DFT results

Calculations on rock-salt MgO with 2 Ti for Mg and 4 Li for Mg in 16 formula units (lowest arrangement found, stress-free, space group C2/m) with HSE06 on r2SCAN+rVV10 geometries (remark: not checked against measurements) yield a calculated band gap of 4.94 eV.